Computed values

With Boltzmann equation in r²SCAN, with Li's mass set to 1, we obtain for rhombohedral LiNbO3 (R3c, rhombohedral) (temperature: 300, grain: 50, mass of: Li, mass: 1.0) a directionally averaged κ_L at 300 K from the r2SCAN phonon BTE with one element's mass altered of 7.93 W/(m·K), a largest principal value of the r2SCAN BTE lattice thermal conductivity tensor at 300 K with the mass of one element artificially altered of 8.66 W/(m·K), a lattice thermal conductivity along the least conductive direction at 300 K (BTE, r2SCAN, one element's atomic mass modified) of 7.56 W/(m·K), a r2SCAN-BTE phonon thermal conductivity anisotropy factor (highest/lowest direction) at 300 K after changing the atomic mass of one element of 1.15, a κ_lat (avg., isotopically pure, 300 K, r2SCAN-BTE, mass of one element modified) of 7.93 W/(m·K) and a mean fractional linewidth ⟨Γ/ω⟩ at T = 300 K from the phonon BTE (r2SCAN, one element assigned a different mass) of 2.72 %.
With Boltzmann equation in r²SCAN, with Hg's mass set to 112.4, we obtain for Hg2Ge2AsP3 (C2, monoclinic) (temperature: 300, mass of: Hg, mass: 112.4) (remark: without scattering by electrons) a directionally averaged κ_L at 300 K from the r2SCAN phonon BTE with one element's mass altered of 2.93 W/(m·K), a largest principal value of the r2SCAN BTE lattice thermal conductivity tensor at 300 K with the mass of one element artificially altered of 3.11 W/(m·K), a lattice thermal conductivity along the least conductive direction at 300 K (BTE, r2SCAN, one element's atomic mass modified) of 2.82 W/(m·K), a r2SCAN-BTE phonon thermal conductivity anisotropy factor (highest/lowest direction) at 300 K after changing the atomic mass of one element of 1.10, a κ_lat (avg., isotopically pure, 300 K, r2SCAN-BTE, mass of one element modified) of 2.95 W/(m·K) and a lattice thermal conductivity along the a axis at 300 K from the Boltzmann transport equation in r2SCAN with the atomic mass of one element changed of 2.93 W/(m·K).
With Boltzmann equation in r²SCAN, with Sr's mass set to 40.1, we obtain for SrAl2O4 (P21) (temperature: 300, mass of: Sr, mass: 40.1) a directionally averaged κ_L at 300 K from the r2SCAN phonon BTE with one element's mass altered of 3.08 W/(m·K), a largest principal value of the r2SCAN BTE lattice thermal conductivity tensor at 300 K with the mass of one element artificially altered of 3.34 W/(m·K), a lattice thermal conductivity along the least conductive direction at 300 K (BTE, r2SCAN, one element's atomic mass modified) of 2.84 W/(m·K), a r2SCAN-BTE phonon thermal conductivity anisotropy factor (highest/lowest direction) at 300 K after changing the atomic mass of one element of 1.17, a κ_lat (avg., isotopically pure, 300 K, r2SCAN-BTE, mass of one element modified) of 3.08 W/(m·K) and a mean fractional linewidth ⟨Γ/ω⟩ at T = 300 K from the phonon BTE (r2SCAN, one element assigned a different mass) of 2.29 %.
With Boltzmann equation in r²SCAN+rVV10, with Be's mass set to 40, we obtain for Be2TeSe (I-42d, tetragonal) (temperature: 300, mass of: Be, mass: 40.0) a directionally averaged κ_L at 300 K from the r2SCAN phonon BTE with one element's mass altered of 29.50 W/(m·K), a largest principal value of the r2SCAN BTE lattice thermal conductivity tensor at 300 K with the mass of one element artificially altered of 29.75 W/(m·K), a lattice thermal conductivity along the least conductive direction at 300 K (BTE, r2SCAN, one element's atomic mass modified) of 28.99 W/(m·K), a r2SCAN-BTE phonon thermal conductivity anisotropy factor (highest/lowest direction) at 300 K after changing the atomic mass of one element of 1.03, a κ_lat (avg., isotopically pure, 300 K, r2SCAN-BTE, mass of one element modified) of 31.58 W/(m·K) and a mean fractional linewidth ⟨Γ/ω⟩ at T = 300 K from the phonon BTE (r2SCAN, one element assigned a different mass) of 0.35 %.
Calculations on GdAgTe2 (P-421m) (temperature: 300, mass of: Ag, mass: 197.0) with Boltzmann equation in r²SCAN, with Ag's mass set to 197 (remark: without scattering by spins) yield a directionally averaged κ_L at 300 K from the r2SCAN phonon BTE with one element's mass altered of 0.76 W/(m·K), a largest principal value of the r2SCAN BTE lattice thermal conductivity tensor at 300 K with the mass of one element artificially altered of 0.78 W/(m·K), a lattice thermal conductivity along the least conductive direction at 300 K (BTE, r2SCAN, one element's atomic mass modified) of 0.72 W/(m·K), a r2SCAN-BTE phonon thermal conductivity anisotropy factor (highest/lowest direction) at 300 K after changing the atomic mass of one element of 1.09, a κ_lat (avg., isotopically pure, 300 K, r2SCAN-BTE, mass of one element modified) of 0.76 W/(m·K) and a lattice thermal conductivity along the a axis at 300 K from the Boltzmann transport equation in r2SCAN with the atomic mass of one element changed of 0.78 W/(m·K).
With Boltzmann equation in r²SCAN, with Ag's mass set to 24.3, we obtain for kesterite-type Ag2ZnGeS4 (temperature: 300, mass of: Ag, mass: 24.3) a directionally averaged κ_L at 300 K from the r2SCAN phonon BTE with one element's mass altered of 1.57 W/(m·K), a largest principal value of the r2SCAN BTE lattice thermal conductivity tensor at 300 K with the mass of one element artificially altered of 1.60 W/(m·K), a lattice thermal conductivity along the least conductive direction at 300 K (BTE, r2SCAN, one element's atomic mass modified) of 1.52 W/(m·K), a r2SCAN-BTE phonon thermal conductivity anisotropy factor (highest/lowest direction) at 300 K after changing the atomic mass of one element of 1.05, a κ_lat (avg., isotopically pure, 300 K, r2SCAN-BTE, mass of one element modified) of 1.58 W/(m·K) and a mean fractional linewidth ⟨Γ/ω⟩ at T = 300 K from the phonon BTE (r2SCAN, one element assigned a different mass) of 6.43 %.
With Boltzmann equation in r²SCAN, with C's mass set to 100, we obtain for Hf3PdC (Cmcm, orthorhombic) (temperature: 300, mass of: C, mass: 100.0) (remark: without scattering by electrons; metallic, and in good metals electrons carry most of the heat; the lattice part leaves out scattering by electrons, so may be too high) a directionally averaged κ_L at 300 K from the r2SCAN phonon BTE with one element's mass altered of 7.25 W/(m·K), a largest principal value of the r2SCAN BTE lattice thermal conductivity tensor at 300 K with the mass of one element artificially altered of 10.01 W/(m·K), a lattice thermal conductivity along the least conductive direction at 300 K (BTE, r2SCAN, one element's atomic mass modified) of 4.32 W/(m·K), a r2SCAN-BTE phonon thermal conductivity anisotropy factor (highest/lowest direction) at 300 K after changing the atomic mass of one element of 2.32, a κ_lat (avg., isotopically pure, 300 K, r2SCAN-BTE, mass of one element modified) of 7.41 W/(m·K) and a lattice thermal conductivity along the a axis at 300 K from the Boltzmann transport equation in r2SCAN with the atomic mass of one element changed of 10.01 W/(m·K).
Calculations on MgZr2O5 (Cmcm, orthorhombic) (temperature: 300, mass of: Mg, mass: 137.3) with Boltzmann equation in r²SCAN, with Mg's mass set to 137.3 yield a directionally averaged κ_L at 300 K from the r2SCAN phonon BTE with one element's mass altered of 6.47 W/(m·K), a largest principal value of the r2SCAN BTE lattice thermal conductivity tensor at 300 K with the mass of one element artificially altered of 7.22 W/(m·K), a lattice thermal conductivity along the least conductive direction at 300 K (BTE, r2SCAN, one element's atomic mass modified) of 5.88 W/(m·K), a r2SCAN-BTE phonon thermal conductivity anisotropy factor (highest/lowest direction) at 300 K after changing the atomic mass of one element of 1.23, a κ_lat (avg., isotopically pure, 300 K, r2SCAN-BTE, mass of one element modified) of 6.54 W/(m·K) and a mean fractional linewidth ⟨Γ/ω⟩ at T = 300 K from the phonon BTE (r2SCAN, one element assigned a different mass) of 2.64 %.
With Boltzmann equation in r²SCAN, with Al's mass set to 69.7, we obtain for ScAl3N4 (Cm, monoclinic) (temperature: 300, grain: 20, mass of: Al, mass: 69.7) a directionally averaged κ_L at 300 K from the r2SCAN phonon BTE with one element's mass altered of 72.52 W/(m·K), a largest principal value of the r2SCAN BTE lattice thermal conductivity tensor at 300 K with the mass of one element artificially altered of 90.64 W/(m·K), a lattice thermal conductivity along the least conductive direction at 300 K (BTE, r2SCAN, one element's atomic mass modified) of 58.42 W/(m·K), a r2SCAN-BTE phonon thermal conductivity anisotropy factor (highest/lowest direction) at 300 K after changing the atomic mass of one element of 1.55, a κ_lat (avg., isotopically pure, 300 K, r2SCAN-BTE, mass of one element modified) of 72.54 W/(m·K) and a mean fractional linewidth ⟨Γ/ω⟩ at T = 300 K from the phonon BTE (r2SCAN, one element assigned a different mass) of 0.40 %.
Calculations on RbLiCdSe2 (I-4m2) (temperature: 300, mass of: Li, mass: 30.0) with Boltzmann equation in r²SCAN, with Li's mass set to 30 yield a directionally averaged κ_L at 300 K from the r2SCAN phonon BTE with one element's mass altered of 1.07 W/(m·K), a largest principal value of the r2SCAN BTE lattice thermal conductivity tensor at 300 K with the mass of one element artificially altered of 1.30 W/(m·K), a lattice thermal conductivity along the least conductive direction at 300 K (BTE, r2SCAN, one element's atomic mass modified) of 0.62 W/(m·K), a r2SCAN-BTE phonon thermal conductivity anisotropy factor (highest/lowest direction) at 300 K after changing the atomic mass of one element of 2.11, a κ_lat (avg., isotopically pure, 300 K, r2SCAN-BTE, mass of one element modified) of 1.08 W/(m·K) and a mean fractional linewidth ⟨Γ/ω⟩ at T = 300 K from the phonon BTE (r2SCAN, one element assigned a different mass) of 3.77 %.
Calculations on BaY2PdO5 (P4/mbm, tetragonal) (temperature: 300, mass of: Ba, mass: 40.0) with Boltzmann equation in r²SCAN, with Ba's mass set to 40 yield a directionally averaged κ_L at 300 K from the r2SCAN phonon BTE with one element's mass altered of 3.71 W/(m·K), a largest principal value of the r2SCAN BTE lattice thermal conductivity tensor at 300 K with the mass of one element artificially altered of 4.79 W/(m·K), a lattice thermal conductivity along the least conductive direction at 300 K (BTE, r2SCAN, one element's atomic mass modified) of 3.17 W/(m·K), a r2SCAN-BTE phonon thermal conductivity anisotropy factor (highest/lowest direction) at 300 K after changing the atomic mass of one element of 1.51, a κ_lat (avg., isotopically pure, 300 K, r2SCAN-BTE, mass of one element modified) of 3.73 W/(m·K) and a mean fractional linewidth ⟨Γ/ω⟩ at T = 300 K from the phonon BTE (r2SCAN, one element assigned a different mass) of 3.08 %.
With Boltzmann equation in r²SCAN+rVV10, with Se's mass set to 127.6, we obtain for Mg4ZnSe5 (R3m, rhombohedral) (temperature: 300, grain: 20, mass of: Se, mass: 127.6) a directionally averaged κ_L at 300 K from the r2SCAN phonon BTE with one element's mass altered of 13.07 W/(m·K), a largest principal value of the r2SCAN BTE lattice thermal conductivity tensor at 300 K with the mass of one element artificially altered of 13.98 W/(m·K), a lattice thermal conductivity along the least conductive direction at 300 K (BTE, r2SCAN, one element's atomic mass modified) of 11.25 W/(m·K), a r2SCAN-BTE phonon thermal conductivity anisotropy factor (highest/lowest direction) at 300 K after changing the atomic mass of one element of 1.24, a κ_lat (avg., isotopically pure, 300 K, r2SCAN-BTE, mass of one element modified) of 14.05 W/(m·K) and a mean fractional linewidth ⟨Γ/ω⟩ at T = 300 K from the phonon BTE (r2SCAN, one element assigned a different mass) of 0.74 %.
With Boltzmann equation in r²SCAN, with Mg's mass set to 200.6, we obtain for Cu2MgSiSeS3 (Cm, monoclinic) (temperature: 300, mass of: Mg, mass: 200.6) a directionally averaged κ_L at 300 K from the r2SCAN phonon BTE with one element's mass altered of 4.55 W/(m·K), a largest principal value of the r2SCAN BTE lattice thermal conductivity tensor at 300 K with the mass of one element artificially altered of 4.96 W/(m·K), a lattice thermal conductivity along the least conductive direction at 300 K (BTE, r2SCAN, one element's atomic mass modified) of 3.80 W/(m·K), a r2SCAN-BTE phonon thermal conductivity anisotropy factor (highest/lowest direction) at 300 K after changing the atomic mass of one element of 1.31, a κ_lat (avg., isotopically pure, 300 K, r2SCAN-BTE, mass of one element modified) of 4.77 W/(m·K) and a mean fractional linewidth ⟨Γ/ω⟩ at T = 300 K from the phonon BTE (r2SCAN, one element assigned a different mass) of 2.72 %.
With Boltzmann equation in r²SCAN, with Li's mass set to 65.4, we obtain for ilmenite-type LiAsO3 (R-3, rhombohedral) (temperature: 300, mass of: Li, mass: 65.4) a directionally averaged κ_L at 300 K from the r2SCAN phonon BTE with one element's mass altered of 7.95 W/(m·K), a largest principal value of the r2SCAN BTE lattice thermal conductivity tensor at 300 K with the mass of one element artificially altered of 10.39 W/(m·K), a lattice thermal conductivity along the least conductive direction at 300 K (BTE, r2SCAN, one element's atomic mass modified) of 3.06 W/(m·K), a r2SCAN-BTE phonon thermal conductivity anisotropy factor (highest/lowest direction) at 300 K after changing the atomic mass of one element of 3.40, a κ_lat (avg., isotopically pure, 300 K, r2SCAN-BTE, mass of one element modified) of 8.13 W/(m·K) and a mean fractional linewidth ⟨Γ/ω⟩ at T = 300 K from the phonon BTE (r2SCAN, one element assigned a different mass) of 1.45 %.
Calculations on Cd2Si2SbAs3 (C2, monoclinic) (temperature: 300, mass of: Cd, mass: 65.4) with Boltzmann equation in r²SCAN, with Cd's mass set to 65.4 yield a directionally averaged κ_L at 300 K from the r2SCAN phonon BTE with one element's mass altered of 7.53 W/(m·K), a largest principal value of the r2SCAN BTE lattice thermal conductivity tensor at 300 K with the mass of one element artificially altered of 8.18 W/(m·K), a lattice thermal conductivity along the least conductive direction at 300 K (BTE, r2SCAN, one element's atomic mass modified) of 7.06 W/(m·K), a r2SCAN-BTE phonon thermal conductivity anisotropy factor (highest/lowest direction) at 300 K after changing the atomic mass of one element of 1.16, a κ_lat (avg., isotopically pure, 300 K, r2SCAN-BTE, mass of one element modified) of 7.61 W/(m·K) and a mean fractional linewidth ⟨Γ/ω⟩ at T = 300 K from the phonon BTE (r2SCAN, one element assigned a different mass) of 0.93 %.
Calculations on Sr4Hf3TiO12 (P-1, triclinic) (temperature: 300, grain: 20, mass of: Ti, mass: 178.5) with Boltzmann equation in r²SCAN, with Ti's mass set to 178.5 yield a directionally averaged κ_L at 300 K from the r2SCAN phonon BTE with one element's mass altered of 2.74 W/(m·K), a largest principal value of the r2SCAN BTE lattice thermal conductivity tensor at 300 K with the mass of one element artificially altered of 2.85 W/(m·K), a lattice thermal conductivity along the least conductive direction at 300 K (BTE, r2SCAN, one element's atomic mass modified) of 2.59 W/(m·K), a r2SCAN-BTE phonon thermal conductivity anisotropy factor (highest/lowest direction) at 300 K after changing the atomic mass of one element of 1.10, a κ_lat (avg., isotopically pure, 300 K, r2SCAN-BTE, mass of one element modified) of 2.75 W/(m·K) and a mean fractional linewidth ⟨Γ/ω⟩ at T = 300 K from the phonon BTE (r2SCAN, one element assigned a different mass) of 3.74 %.